When Ag substituted for Cu at the (211) twin boundary of the θ phase CuAl2 (1.36 solutes per nm² of boundary) is calculated with r2SCAN (remark: not checked against measurements; may include another fault beside the boundary), the segregation energy relative to the equivalent site in bulk CuAl2 (negative if bound), most stable site is -0.17 eV.